DFT results

Q: What does r²SCAN give for Mn3CoRu2As3 (space group Amm2)?
A: The first-neighbor distance r(Co–As) is 2.32 angstrom, the first-neighbor distance r(Ru–As) is 2.44 angstrom and the first-neighbor distance r(Mn–As) is 2.58 angstrom.

Task: estimate the r²SCAN result for BiCu6S6 (space group Cm).
Answer: first-neighbor distance r(Cu–S) 2.15 angstrom and first-neighbor distance r(Bi–S) 2.77 angstrom

Task: estimate the r²SCAN result for tetragonal Ru₅Al₄Sn (space group No. 123).
Answer: first-neighbor distance r(Ru–Al) 2.59 angstrom and first-neighbor distance r(Ru–Sn) 2.70 angstrom

Q: What does r²SCAN give for Co4Ir3 (space group I4/mmm)?
A: The Co–Co nearest-neighbor distance is 2.41 angstrom and the first-neighbor distance r(Co–Ir) is 2.59 angstrom.